Simulation summary

Compound  Space group  System  Functional  Remark  Result  expt.
Be5ZnO6  P31m, No. 157  -  DFT (LDA)  doubtful: it includes the strain energy of another functional's geometry  energy of mixing from BeO and ZnO in the P63mc structure 17.11 meV/atom  -
Sr2AlTaO6 (strontium aluminum tantalate)  P4/mmm, No. 123  -  DFT-PBEsol  -  volume 12.0 Å³/atom  -
SiSn  Cm  (010) surface, 6.3 Å film, hydrogen-capped  AM05  -  ionization energy 4.54 eV  -
Ru2PtNi  Pmmm  (110) surface, 4.3 Å film  DFT-PBEsol  -  work function 5.39 eV  -
Li4ScNbN4  P2/m, No. 10  -  PET-OMat-S (machine-learned potential)  -  volume 9.7 Å³/atom  -
CdZnSSe  P3m1, No. 156  (11-20)-oriented surface, 4.1 Å thick  DFT-PBE  -  electron affinity 3.63 eV  -
α-PbO2-type germanium(IV) oxide  -  neutral interstitial oxygen, 24 atoms per supercell  PBE+D3  -  theoretical widest gap near the Fermi level 1.409 eV; theoretical gap between filled and empty levels 1.409 eV  undoped GeO2 (rutile, P42/mnm): band gap = 4.6 eV
Bi2Te2Se  -  2D sheet  DFT-PBEsol  doubtful  electron affinity 4.85 eV  -
chalcopyrite lithium selenoindate  -  neutral indium vacancy, 32 atoms per supercell  SCAN  -  net spin moment of the cell 1 μB; largest spin moment on one atom 0.200 μB  -
Al2TaNbO8  Cm  neutral Al vacancy (site 1 of 2), 36-atom cell  DFT-r2SCAN  -  theoretical widest gap near the Fermi level 3.130 eV; theoretical gap between filled and empty levels 0.573 eV  -
Ga4Al3As7  Cm, No. 8  neutral arsenic vacancy (site 7 of 7), vs. pure elements, 28 atoms/cell  PBE+D3(BJ)  doubtful: it includes the strain energy of another functional's geometry  defect formation energy 3.02 eV  -
YOCl  -  sheet  RPBE  -  electron affinity 1.94 eV  -
Cd3SSeTe  Imm2, No. 44  (1 0 0)-oriented surface, 8.9 Å thick  DFT-PBE  -  surface energy 0.24 J/m2  -
β-indium(II) selenide  P63/mmc, No. 194  2D sheet, 3L  DFT-r2SCAN  -  ionization energy 5.80 eV  -
NbMo2TaS8  P-6m2, No. 187  neutral hydrogen in an interstitial position, vs. pure elements, 36 atoms/cell  MACE-MPA-0 (machine-learned potential)  doubtful: it includes the strain energy of another functional's geometry  defect formation energy -0.06 eV  -
Sc4SeTeS4  -  2D sheet  DFT-r2SCAN  doubtful  ionization energy 5.80 eV  -
AuBi2  Fm-3m, No. 225  (1 1 1)-oriented surface, 4.1 Å thick  r2SCAN+D4  -  density of states within about 0.2 eV of the Fermi level 0.565 states/eV per atom  -
GaAlNAs  R3m, No. 160  (11-20)-oriented surface, 5.4 Å thick  DFT-PBEsol  -  electron affinity 4.74 eV  -
Al2ScGaO6  Cm, No. 8  -  DFT-PBE  doubtful: the cell and its end members may not have kept one structure  energy of mixing from AlGaO3 and AlScO3 in the C2/m structure 42.92 meV/atom  -
ThCu2H2  P6/mmm, No. 191  -  DFT-r2SCAN  -  density of states within about 0.4 eV of the Fermi level 0.436 states/eV per atom  -
Ti (titanium)  -  film with its surfaces parallel to the (001) planes, ~12 Å thick, outermost Ti replaced by Sb  DFT (LDA)  -  density of states within about 0.2 eV of the Fermi level 1.070 states/eV per atom  -
HfSn2  -  (0001) film, about 13 Å thick, with Sb for the outermost Sn  DFT-r2SCAN  -  theoretical band gap 0.00 eV  -
SrMgSe2  R-3m, No. 166  neutral magnesium vacancy, in-plane biaxial strain of -1.5%, (0001) orientation (pseudocubic {111}), 28-atom simulation cell, elemental phases as reference  DFT-PBEsol  -  defect formation energy 4.97 eV  -
RhCoAl2  P4/mmm, No. 123  palladium-for-rhodium substitution, doped with 25% palladium  DFT-r2SCAN  -  lattice constant a 2.916 Å; lattice constant c 5.850 Å; mean distance from the doped site to its 14 nearest neighbours 2.738 Å; change in volume per atom 1.074 %  -